Calculated properties

1. Sr3Pd2Au2Si4 (Immm): DFT (r2SCAN) stiffness coefficient c11 148 GPa, stiffness coefficient c12 48.6 GPa, stiffness coefficient c13 68.8 GPa, stiffness coefficient c22 107 GPa, stiffness coefficient c23 64.1 GPa, stiffness coefficient c33 144 GPa